Computed values

Q: What does DFT-PBEsol give for the (11-20) surface of Ge1 Hf2 N1 (space group P63/mmc) (8.0 Å thick)?
A: The surface energy is 1.9 J/m².

Q: What does PBEsol+DMFT give for β-Nb2C (space group P-31m)?
A: The largest lasting moment of a d shell in the paramagnet is 0.045 μB and the largest instantaneous moment of a d shell is 1.691 μB.

Task: estimate the DFT-r2SCAN result for a neutral Mg vacancy (site 3 of 3) in Mg3Cd5Te8 (space group Pm) (32-atom cell, from the pure elements).
Answer: formation energy 4.1 eV

Task: estimate the AM05 result for a W atom occupying an As lattice site (WAs) in As1 H6 N1 O4 (space group I-42d) (1 in every 4 substituted) (remark: doubtful: it includes the strain energy of another functional's geometry).
Answer: substitution energy -1.9 eV